First-principles data

a mean-field microkinetic model on optB88-vdW//rev-vdW-DF2 (worse than guessing on published processes) predicts that Mo deposition on an Mo(110) substrate by thermal ALD with sequential exposures to Mo(C₆H₆)(CO)₃ and then NH₃ (doses: 10 Pa for 2 s then 100 Pa for 10 s, with 5 s purges) (remark: this model missed its lab check; the model has no sink for the precursor's carbon, so any that stays limits growth; self-limited growth, with solid C favoured; the precursor alone deposits more if its residues can form a compound; growth that counts as self-limited may still rise with the dose) has a net growth per cycle of molybdenum at a deposition temperature of 400 °C of 4.0 atoms/nm².